First-principles data

r2SCAN on HSE06 geometries run on aluminum nitride, Li_Al-Sc_Al, charge +1, spin 3/2, about Cs symmetry, nucleus: Al with 4 N at 1.87 to 1.89 Å, 3.81 Å from the atom with the most spin, mean of 2 alike (remark: the isotropic part lacks core polarization) finished: isotropic ²⁷Al hyperfine coupling a = -8.53 MHz, axial ²⁷Al hyperfine coupling b (A∥ = a + 2b) = 0.31 MHz
r2SCAN on HSE06 geometries run on α-Al2O3 (R-3c), interstitial Ru, charge +3, spin 1/2, about C1 symmetry, nucleus: Al with 6 O at 1.85 to 1.99 Å, 3.37 Å from the atom with the most spin, the higher in isotropic coupling's size of 2 such (remark: the isotropic part lacks core polarization) finished: isotropic ²⁷Al hyperfine coupling a = 9.85 MHz, axial ²⁷Al hyperfine coupling b (A∥ = a + 2b) = 1.41 MHz